* NbW4 (C2/m): r²SCAN Nb 4d PDOS at E_F (states/eV/Nb atom) 0.32, W 5d PDOS at E_F (states/eV/W atom) 0.28